With r2SCAN+rVV10//rev-vdW-DF2, we obtain for the reaction Pt(CH3)2(cod)(g) + 45/4 O2(g) → Pt(s) + 10 CO2(g) + 13/2 H2(g) + 5/2 H2O(g) (cod: 1,5-cyclooctadiene) (remark: this method missed its lab check, putting depositions too far uphill) a reaction energy without zero-point or thermal corrections of -43.68 eV, a ΔG at 200 °C with each gas at 1 bar of -48.42 eV, a ΔG at 300 °C with each gas at 1 bar of -49.21 eV and a ΔG at 400 °C with each gas at 1 bar of -50.03 eV.
Calculations on CH2CCHC adsorbed on Ir(111) precovered with 3.9 C per nm² (1.03 nm² cell) with r2SCAN+rVV10//rev-vdW-DF2 (remark: the same calculation in rev-vdW-DF2 missed its lab check on clean surfaces; the search may have missed a lower arrangement of the layer) yield an E$_{f}$ (vs. CH$_{4}$(g), H$_{2}$(g)) of 4.72 eV and an adsorption energy relative to that on the clean surface (positive = destabilized) of 0.89 eV.
With r2SCAN on r2SCAN+rVV10 geometries, we obtain for the 6-cation-layer CeO$_{2}$(100) slab (fluorite, Fm-3m) in vacuum (O → 2 Cl substitution, 1 per 29 Å² on each side) (remark: not checked against measurements) a surface formation energy (mean of both faces, relative to the crystal and free HCl and H2O at 0 K) of 0.59 J m-2, an energy relative to the bulk cubic (fluorite, Fm-3m) phase and free HCl and H2O at 0 K of 179.8 meV per cation, a reaction energy ΔE$_{r}$ of the pristine film with HCl, releasing H$_{2}$O, per O replaced by 2 Cl (negative if favourable) of -1.997 eV and a magnitude of the vacuum potential step across the slab of 0.00 eV.
Calculations on perovskite BaTiO$_{3}$ where K substitutes for 1 Ba and Nb substitutes for 1 Ti, per 8 formula units (single SQS realization, lattice and atoms fully relaxed at zero pressure, Cm, axes a$_{pc}$ ≤ b$_{pc}$ ≤ c$_{pc}$) with PBEsol on r2SCAN+rVV10 geometries (remark: not checked against measurements) yield a mean Born effective charge Z*$_{aa}$ of Ba of 2.78 e, an average Born effective charge of Ba along the b axis of 2.78 e, an average c-axis Born charge of barium of 2.78 e, a mean Born effective charge Z*$_{aa}$ of K of 1.19 e, an average Born effective charge of K along the b axis of 1.19 e and an average c-axis Born charge of potassium of 1.23 e.
With r2SCAN+rVV10//rev-vdW-DF2, we obtain for the reaction Co(acac)2(g) + 6 HCOOH(g) → Co(s) + 16 CO(g) + 13 H2(g) (acac: acetylacetonate) (remark: this method missed its lab check, putting depositions too far uphill) a reaction energy without zero-point or thermal corrections of 23.24 eV, a ΔG at 200 °C with each gas at 1 bar of 5.04 eV, a ΔG at 300 °C with each gas at 1 bar of 1.98 eV and a ΔG at 400 °C with each gas at 1 bar of -1.09 eV.
With PBEsol ΔSCF on r2SCAN+rVV10 geometries, we obtain for a surface Ru atom (bonded to 9 Ru, and to I of the adsorbate; level with the adsorbate-free surface's top heavy atom; one of 8 alike) beside intact adsorbed TiI4 on bare Ru(0001) (coverage 0.99 per nm²) (remark: its lab check passed, but had no case like this; partly dissociated, with a bond stretched by over 18%; at best metastable, as a reacted form is lower) a Ru 3d5/2 binding energy (referenced to the Fermi level, calibrated to one measured line) of 279.68 eV and a Ru 3d5/2 binding energy shift relative to the substrate peak of -0.31 eV.
Calculations on Al incorporated on the C sublattice ($\mathrm{Al_{C}}$) in 4H-silicon carbide (4H polytype, C(h) site, +4 charge state, 1 unpaired electron, off-site Al akin to an interstitial adjacent to a vacancy, 1×10^20 cm⁻³ defects, no phonon–carrier scattering) with PBEsol (partly with r2SCAN force constants) + T-matrix and Boltzmann transport (remark: the same calculation in r2SCAN missed its lab check on dopants that give free carriers; the defect's scattering is probably a little low; leaves out scattering by the defect's spin or reorientation; rough, as its electronic state depends on the k-points; sensitive to a small gap between the defect's levels) yield a ⟨τ$_{ph}$-def⁻¹⟩ at 2 THz of 2.7 ns⁻¹, a ⟨τ$_{ph}$-def⁻¹⟩ at 3 THz of 24 ns⁻¹, a ⟨τ$_{ph}$-def⁻¹⟩ at 4 THz of 190 ns⁻¹, a ⟨τ$_{ph}$-def⁻¹⟩ at 6 THz of 320 ns⁻¹, a ⟨τ$_{ph}$-def⁻¹⟩ at 8 THz of 190 ns⁻¹ and a ⟨τ$_{ph}$-def⁻¹⟩ at 12 THz of 210 ns⁻¹.
With G0W0@ωB97X-D3(BJ)//ωB97X-D3(BJ), we obtain for gaseous WO2(OH)(OtBu) (name: (tert-butoxo)(hydroxo)dioxotungsten) (remark: not checked against measurements) a binding energy of occupied level 7 counted down from the HOMO, degenerate levels counted once of 13.1 eV, a binding energy of occupied level 8 counted down from the HOMO, degenerate levels counted once of 13.5 eV, a binding energy of occupied level 9 counted down from the HOMO, degenerate levels counted once of 13.7 eV, a binding energy of occupied level 10 counted down from the HOMO, degenerate levels counted once of 14.0 eV, a binding energy of occupied level 11 counted down from the HOMO, degenerate levels counted once of 14.1 eV and a binding energy of occupied level 12 counted down from the HOMO, degenerate levels counted once of 14.6 eV.